At the PBEsol level, ZrO (zirconium monoxide) (space group Fm$\bar{3}$m) (constrained to the ZrC lattice) (remark: without LO-TO splitting) shows a highest zone-center phonon of 313 cm⁻¹.

According to vdW-DF2, VNO$_2$F$_6$ (space group Cmmm) (P = 2 GPa) (remark: without LO-TO splitting) has a highest zone-center phonon of 2192 cm⁻¹.